According to CCSD(T)//PBE0-D3(BJ), the gas-phase reaction Si2Cl6 + H2O → SiCl3(OH) + SiHCl3 (remark: not checked against measurements; the barrier from the reactants' complex may be much higher) has a ΔH‡ (298 K), one step, relative to separated reactants of 159.6 kJ mol⁻¹.

At the PBE0-D3(BJ) level, the gas-phase reaction InH2Ph → InH + C6H6 (remark: not checked against measurements) shows an enthalpy of activation at 298 K (one step) of 218.9 kJ mol⁻¹ and a single-step entropy of activation, ΔS‡, at 298 K and 1 bar of 11 J/(mol K).

According to optB88-vdW//PBE0-D3(BJ), the gas-phase reaction SiCl3OCH(CH2N(CH3)2)(CH3) → CH3N(CH3)CH2C(CH3)O + SiHCl3 (remark: the same calculation in ωB97M-V missed its lab check on main-group barriers) has an activation enthalpy at 298 K (one step) of 227.4 kJ mol⁻¹.

According to PBE0-D3(BJ), the gas-phase reaction Nb(NEt2)5 + NH3 → Nb(NH2)(NEt2)4 + HNEt2 (remark: not checked against measurements; the barrier from the reactants' complex may be much higher) has a ΔH‡ (298 K), one step, relative to separated reactants of 42.5 kJ mol⁻¹ and an entropy change from separated reactants to the transition state of one step (298 K, 1 bar) of -172 J/(mol K).

At the ωB97M-V//PBE0-D3(BJ) level, the gas-phase reaction Sn(OMe)4 + NH3 → Sn(NH2)(OMe)3 + MeOH (remark: not checked against measurements; the saddle lies below the separated products; the reactants first form a complex; the barrier from the reactants' complex may be much higher) shows a ΔH‡ (298 K), one step, relative to separated reactants of -0.1 kJ mol⁻¹, a single-step Gibbs energy of the transition state relative to separated reactants at 298 K and 1 bar of 48 kJ mol⁻¹, a single-step Gibbs energy of the transition state relative to separated reactants at 500 K and 1 bar of 80 kJ mol⁻¹ and a single-step Gibbs energy of the transition state relative to separated reactants at 700 K and 1 bar of 111 kJ mol⁻¹.

According to PBE0-D3(BJ), the gas-phase reaction CH2CHCHCH2 → CH2CCCH2 + H2 (remark: the same calculation in ωB97M-V missed its lab check on main-group barriers) has an activation enthalpy at 298 K (one step) of 465.4 kJ mol⁻¹ and a single-step activation entropy at 298 K and 1 bar of 10 J/(mol K).

According to CCSD(T)//ωB97X-D3(BJ), the bimolecular gas-phase exchange SiF4 + SiH3N(CH3)2 → SiF3N(CH3)2 + SiH3F (remark: not checked against measurements) has an enthalpy barrier at 298 K with respect to the free reactants on the singlet potential energy surface of 45.1 kJ mol⁻¹.

According to PW6B95-D3(BJ)//ωB97X-D3(BJ), the gas-phase reaction HfCp2Cl2 + Si(OH)(NH2)3 → Hf(OSi(NH2)3)CpCl2 + CpH (second reactant: a molecular model of a silanol on nitride; surface modeled: silicon nitride) (remark: not checked against measurements; another of the model's groups binds in the highest saddle, which may lie too low) has an enthalpy barrier at 298 K with respect to the free reactants on the singlet potential energy surface of 26.5 kJ mol⁻¹.

At the ωB97M-V//PBE0-D3(BJ) level, the gas-phase reaction Bi(NEtMe)3 + H2O → Bi(NEtMe)2(OH) + HNEtMe (remark: not checked against measurements; the barrier from the reactants' complex may be much higher) shows a ΔH‡ (298 K), one step, relative to separated reactants of 1.8 kJ mol⁻¹, a single-step Gibbs energy of the transition state relative to separated reactants at 298 K and 1 bar of 48 kJ mol⁻¹, a single-step Gibbs energy of the transition state relative to separated reactants at 500 K and 1 bar of 80 kJ mol⁻¹ and a single-step Gibbs energy of the transition state relative to separated reactants at 700 K and 1 bar of 111 kJ mol⁻¹.

At the CCSD(T)//ωB97X-D3(BJ) level, the protonolysis reaction SiH(CH3)3(g) + N2H4(g) → Si(CH3)3(NHNH2)(g) + H2(g) (remark: the same calculation in ωB97M-V missed its lab check on activation energies) shows an enthalpy barrier at 298 K with respect to the free reactants on the singlet potential energy surface of 169.4 kJ mol⁻¹.

At the PW6B95-D3(BJ)//ωB97X-D3(BJ) level, the bimolecular gas-phase exchange NbF5 + SiH2Cl2 → NbHF4 + SiHCl2F (remark: not checked against measurements) shows an enthalpy barrier at 298 K with respect to the free reactants on the singlet potential energy surface of 55.7 kJ mol⁻¹.

According to rev-vdW-DF2//PBE0-D3(BJ), the gas-phase reaction Cu(iPr-amd) → CuH + CH3CH(CH3)NC(CH3)NC(CH3)CH3 (iPr-amd: N,N'-diisopropylacetamidinate) (remark: the same calculation in ωB97M-V missed its lab check on main-group barriers; the saddle lies below the separated products) has an activation enthalpy at 298 K (one step) of 30.6 kJ mol⁻¹.